First-principles data

Compound; Case; Theory; Remark; Transition level above valence band of amorphous Si3N4 (+2/0) [eV]; Transition level above valence band of amorphous Si3N4 (+1/0) [eV]
an O vacancy near the interface of SiO2 on Si3N4 (model 2); 3.2 Å into the amorphous SiO2 from interface 1, at a site bonded to 2 Si; r2SCAN; "one site in one model; one charge is only metastable; the same calculation in HSE06 missed its lab check"; -0.54; -1.18